When ZnTaF6 in No. 149 is calculated with MACE-MPA-0 (machine-learned potential), the c44 is 5.99 GPa, the ν_VRH is 0.299, the longitudinal sound speed in the polycrystalline material is 2.484 km/s, the transverse wave speed cT in a polycrystalline solid is 1.329 km/s and the θD from the mean sound velocity is 181.0 K.
When Y2CuZn in P4/mmm is calculated with MACE-MPA-0 (machine-learned potential), the c44 is 41.60 GPa, the ν_VRH is 0.280, the longitudinal sound speed in the polycrystalline material is 4.349 km/s, the transverse wave speed cT in a polycrystalline solid is 2.405 km/s and the θD from the mean sound velocity is 284.1 K.
We ran SevenNet-0 (machine-learned potential) on SrCaAu2Sn2 in No. 164 and found that its c44 is 12.55 GPa, its ν_VRH is 0.355, its longitudinal sound speed in the polycrystalline material is 2.990 km/s, its transverse wave speed cT in a polycrystalline solid is 1.416 km/s and its θD from the mean sound velocity is 159.3 K.
When CdGeSe2 in No. 123 is calculated with SevenNet-0 (machine-learned potential), the c44 is 24.61 GPa, the ν_VRH is 0.265, the longitudinal sound speed in the polycrystalline material is 4.064 km/s, the transverse wave speed cT in a polycrystalline solid is 2.297 km/s and the θD from the mean sound velocity is 266.8 K.
When Rb3WO3F3 in No. 146 is calculated with CHGNet 0.3.0 (machine-learned potential), the c44 is 11.47 GPa, the ν_VRH is 0.334, the longitudinal sound speed in the polycrystalline material is 2.841 km/s, the transverse wave speed cT in a polycrystalline solid is 1.417 km/s and the θD from the mean sound velocity is 174.0 K.
When GaBNSb in No. 156 is calculated with PET-OMat-S (machine-learned potential), the c44 is 39.01 GPa, the ν_VRH is 0.250, the longitudinal sound speed in the polycrystalline material is 5.449 km/s, the transverse wave speed cT in a polycrystalline solid is 3.148 km/s and the θD from the mean sound velocity is 416.8 K.
When HfCrSi2C4 in No. 156 is calculated with MACE-MPA-0 (machine-learned potential) (remark: doubtful: the cell is unstable against strain in DFT), the c44 is 4.71 GPa and the ν_VRH is 0.404.
When Cr3N2 in No. 166 is calculated with PET-OMat-S (machine-learned potential), the c44 is 13.75 GPa, the ν_VRH is 0.435, the longitudinal sound speed in the polycrystalline material is 5.050 km/s, the transverse wave speed cT in a polycrystalline solid is 1.716 km/s and the θD from the mean sound velocity is 274.5 K.
When Ga5P4Sb in No. 119 is calculated with GFN1-xTB (tight binding), the c44 is 37.41 GPa, the ν_VRH is 0.290, the theoretical Vickers hardness (Hv, empirical model) is 4.883 GPa, the longitudinal sound speed in the polycrystalline material is 5.123 km/s, the transverse wave speed cT in a polycrystalline solid is 2.785 km/s and the θD from the mean sound velocity is 322.2 K.
When TaIrCuAl in No. 216 is calculated with r²SCAN, the c44 is 99.19 GPa and the ν_VRH is 0.416.
When ZnY2O4 in Fd-3m is calculated with PBEsol, the c44 is 66.99 GPa, the ν_VRH is 0.290, the longitudinal sound speed in the polycrystalline material is 6.408 km/s, the transverse wave speed cT in a polycrystalline solid is 3.487 km/s and the θD from the mean sound velocity is 480.5 K.
We ran PET-MAD-S 1.6 (machine-learned potential) on Hf3Mo2Pd in No. 123 and found that its c44 is 50.40 GPa, its ν_VRH is 0.351, its longitudinal sound speed in the polycrystalline material is 4.007 km/s, its transverse wave speed cT in a polycrystalline solid is 1.919 km/s and its θD from the mean sound velocity is 244.6 K.
We ran PET-MAD-S 1.6 (machine-learned potential) on Sn2Ge4SeTe5 in No. 156 and found that its c44 is 28.43 GPa, its ν_VRH is 0.203, its longitudinal sound speed in the polycrystalline material is 3.036 km/s, its transverse wave speed cT in a polycrystalline solid is 1.853 km/s and its θD from the mean sound velocity is 198.4 K.
When Mg2LaTaO6 in No. 148 is calculated with SevenNet-l3i5+D3(BJ) (machine-learned potential), the c44 is 65.23 GPa, the ν_VRH is 0.292, the longitudinal sound speed in the polycrystalline material is 6.330 km/s, the transverse wave speed cT in a polycrystalline solid is 3.429 km/s and the θD from the mean sound velocity is 485.9 K.
We ran PBEsol on Hg8S3SeTe4 in No. 156 and found that its c44 is 10.60 GPa, its ν_VRH is 0.377, its longitudinal sound speed in the polycrystalline material is 2.847 km/s, its transverse wave speed cT in a polycrystalline solid is 1.266 km/s and its θD from the mean sound velocity is 136.4 K.
When Ga2AlBAs4 in No. 156 is calculated with GFN1-xTB (tight binding), the c44 is 24.92 GPa, the ν_VRH is 0.313, the theoretical Vickers hardness (Hv, empirical model) is 4.866 GPa, the longitudinal sound speed in the polycrystalline material is 4.966 km/s, the transverse wave speed cT in a polycrystalline solid is 2.590 km/s and the θD from the mean sound velocity is 314.7 K.
We ran PET-OMat-S (machine-learned potential) on In3P2Sb in No. 119 and found that its c44 is 31.75 GPa, its ν_VRH is 0.288, its theoretical Vickers hardness (Hv, empirical model) is 3.620 GPa, its longitudinal sound speed in the polycrystalline material is 4.035 km/s, its transverse wave speed cT in a polycrystalline solid is 2.203 km/s and its θD from the mean sound velocity is 236.5 K.
We ran PBEsol on In5GaSb6 in No. 115 and found that its c44 is 26.50 GPa, its ν_VRH is 0.299, its theoretical Vickers hardness (Hv, empirical model) is 3.070 GPa, its longitudinal sound speed in the polycrystalline material is 3.543 km/s, its transverse wave speed cT in a polycrystalline solid is 1.897 km/s and its θD from the mean sound velocity is 195.4 K.
We ran MACE-MPA-0 (machine-learned potential) on Cr2MoVN4 in No. 156 and found that its c44 is 132.2 GPa, its ν_VRH is 0.298, its longitudinal sound speed in the polycrystalline material is 8.432 km/s, its transverse wave speed cT in a polycrystalline solid is 4.520 km/s and its θD from the mean sound velocity is 723.5 K.
When HfNbCAl in No. 186 is calculated with MACE-MPA-0 (machine-learned potential), the c44 is 100.5 GPa, the ν_VRH is 0.250, the longitudinal sound speed in the polycrystalline material is 5.832 km/s, the transverse wave speed cT in a polycrystalline solid is 3.366 km/s and the θD from the mean sound velocity is 443.6 K.
When Zn5Al2S8 in I-4m2 is calculated with PET-OMat-S (machine-learned potential), the c44 is 43.81 GPa, the ν_VRH is 0.269, the longitudinal sound speed in the polycrystalline material is 5.367 km/s, the transverse wave speed cT in a polycrystalline solid is 3.015 km/s and the θD from the mean sound velocity is 364.4 K.
When Ge5STe4 in No. 166 is calculated with MACE-MPA-0 (machine-learned potential), the c44 is 50.91 GPa, the ν_VRH is 0.247, the longitudinal sound speed in the polycrystalline material is 3.990 km/s, the transverse wave speed cT in a polycrystalline solid is 2.313 km/s and the θD from the mean sound velocity is 259.2 K.
When Mo3RhPt2 in No. 123 is calculated with PET-OMat-S (machine-learned potential), the c44 is 176.6 GPa, the ν_VRH is 0.279, the longitudinal sound speed in the polycrystalline material is 5.571 km/s, the transverse wave speed cT in a polycrystalline solid is 3.085 km/s and the θD from the mean sound velocity is 413.5 K.
We ran SevenNet-0 (machine-learned potential) on Ti3S in No. 167 (remark: doubtful: it relaxed to a cell whose proportions differ from the given one's by over 8%) and found that its c44 is 27.97 GPa, its ν_VRH is 0.369, its longitudinal sound speed in the polycrystalline material is 5.801 km/s, its transverse wave speed cT in a polycrystalline solid is 2.639 km/s and its θD from the mean sound velocity is 346.6 K.
When Ga5P2As2Sb in No. 119 is calculated with GFN1-xTB (tight binding), the c44 is 34.79 GPa, the ν_VRH is 0.295, the theoretical Vickers hardness (Hv, empirical model) is 4.373 GPa, the longitudinal sound speed in the polycrystalline material is 4.628 km/s, the transverse wave speed cT in a polycrystalline solid is 2.494 km/s and the θD from the mean sound velocity is 286.1 K.
We ran PET-OMAD-S (machine-learned potential) on ZrTi2N3 in No. 187 and found that its c44 is 111.7 GPa, its ν_VRH is 0.258, its longitudinal sound speed in the polycrystalline material is 8.275 km/s, its transverse wave speed cT in a polycrystalline solid is 4.725 km/s and its θD from the mean sound velocity is 723.5 K.
We ran PBEsol on NaBaCaAgBr6 in R3 and found that its c44 is 7.23 GPa, its highest phonon frequency at q = 0 for the cell used in the calculation is 186.4 cm⁻¹, its ν_VRH is 0.381, its longitudinal sound speed in the polycrystalline material is 2.740 km/s, its transverse wave speed cT in a polycrystalline solid is 1.203 km/s and its θD from the mean sound velocity is 127.9 K.
When Ga2TeSe in R3m is calculated with MACE-MPA-0+D3(BJ) (machine-learned potential), the c44 is 12.85 GPa and the ν_VRH is 0.259.
When GaMg2Ge in No. 160 is calculated with PET-OMat-S (machine-learned potential), the c44 is 9.23 GPa, the ν_VRH is 0.417, the longitudinal sound speed in the polycrystalline material is 3.788 km/s, the transverse wave speed cT in a polycrystalline solid is 1.432 km/s and the θD from the mean sound velocity is 173.2 K.
We ran PBEsol on SrGeCl in No. 166 and found that its c44 is 8.05 GPa, its ν_VRH is 0.250, its longitudinal sound speed in the polycrystalline material is 2.848 km/s, its transverse wave speed cT in a polycrystalline solid is 1.644 km/s and its θD from the mean sound velocity is 179.4 K.
We ran PBEsol on WO2 in No. 225 and found that its c44 is 84.07 GPa and its ν_VRH is 0.434.
When HfTaNbAu in No. 216 is calculated with HSE06, the c44 is 76.51 GPa, the ν_VRH is 0.340, the longitudinal sound speed in the polycrystalline material is 4.199 km/s, the transverse wave speed cT in a polycrystalline solid is 2.066 km/s and the θD from the mean sound velocity is 261.9 K.